First-principles data

compound	symmetry	functional	remark	result
AgSn₅Sb₄	I4/mmm	BEEF-vdW	doubtful: it includes the strain energy of another functional's geometry	ΔHf 0.08 eV/atom
CsUO3Br	P21/m	PBEsol	-	compression modulus 24 GPa